Calculated properties

At the r2SCAN level, a sheet of HfTiS4 in P2/m (1 layer) shows a hole effective mass mh* harmonically averaged over directions of 0.216 m₀.